Calculated properties

crystal  case  functional  remark  nearest Ti neighbor distance of the Re solute [Å]  nearest Mo neighbor distance of the Re solute [Å]  Bader charge of solute Re [e]  Voronoi volume of the Re solute [Å3]
Re segregated to the coincidence interface between Mo(001) and TiN(001)  most stable site, one solute atom per 0.79 nm², matched at 8:9 surface cells, rotated by 45°, TiN strained by -0.7% and -0.7%  DFT-r2SCAN  an idealized interface, with no sites tried inside the TiN  2.48  2.61  -0.98  14.9